amorphous Ru50Zr50 (without spin) was studied in r²SCAN (remark: not checked against measurements; a learned potential made the glass), where its mass density equals 8.82 g cm⁻³ and its density of states at the Fermi level equals 0.71 states/(eV atom).

Within PBEsol on HSE06 geometries, a carbon interstitial defect (C_i) in quartz (SiO2) [P3_221, #154] (defect charge +1, electron spin 1/2, point symmetry ~C1) (remark: a lower, rearranged state exists) is found to have a total spin-up minus spin-down population of the C atoms of 0.24 electrons, a total spin-up minus spin-down population of the O atoms of 0.57 electrons and a total spin-up minus spin-down population of the Si atoms of 0.19 electrons.

Br atom transfer from adsorbed SiH2Br to the Si-terminated Mo3Si(110) surface, leaving SiH2* was studied in rev-vdW-DF2 (remark: this method missed its lab check), where its activation energy from the adsorbed reactant equals 0.03 eV.

Within a mean-field microkinetic model on optB88-vdW//rev-vdW-DF2 (worse than guessing on published processes), the Ir(acac)3–O2–H2 thermal ALD process for Ir on Ir(111) (doses: 10 Pa for 2 s then 100 Pa for 10 s then 100 Pa for 10 s, with 5 s purges, acac: acetylacetonate) (remark: this model missed its lab check; the model has no sink for the precursor's carbon, so any that stays limits growth) is found to have a lower bound of the atomic layer deposition temperature window, scanned over 50–400 °C of 175 °C.

Within rev-vdW-DF2, CH3C(O)2CHC(C)O/Ru(10-11) (remark: this method missed its lab check) is found to have a ΔE_form with CH4, H2O and H2 gases as the energy reference of 4.32 eV.

Within transition-state theory on PBEsol, a single Ta atom adsorbed on Ti(0001) (remark: the same calculation in r2SCAN+rVV10 missed its lab check on barriers; the program warned about an electronic state; only a scale, as the barrier is under 3 kT) is found to have an adatom hop rate per path along the easy diffusion direction at 25 °C of 1.1e+11 s⁻¹, an adatom hop rate per path along the easy diffusion direction at 100 °C of 1.8e+11 s⁻¹, an adatom hop rate per path along the easy diffusion direction at 250 °C of 3.1e+11 s⁻¹ and an adatom hop rate per path along the easy diffusion direction at 400 °C of 4.3e+11 s⁻¹.

Within r²SCAN, the Σ3 (112)[1-10] symmetric tilt grain boundary in CsCl-type NiAl (remark: not checked against measurements) is found to have a GBE of 0.427 J/m^2 and an interface excess volume per area of 0.12 Å.

Within B2GP-PLYP-D3(BJ)//ωB97X-D3(BJ), dissociative electron capture by SiH2(SH) in the gas phase giving SiH2 + SH⁻ (remark: not checked against measurements) is found to have a 0 K thermochemical limit for the reaction of 0.70 eV.